Calculated properties

crystal & method & net change in energy since the start [eV] \\
\hline
Si: the Si(001) surface with 2 C and 1 O added, structure b377ec & PBEsol & -0.88 \\